{"compound": "LuCoPO", "space_group": "P4/nmm, tetragonal", "method": "r²SCAN", "a [Å]": 3.772, "c lattice constant [Å]": 7.744, "density [g/cm3]": 8.467, "nearest-neighbor distance averaged over all atoms [Å]": 2.186, "shortest P–X distance (X in the first shell) [Å]": 2.190, "maximum distance from P to its first-shell neighbors [Å]": 2.190}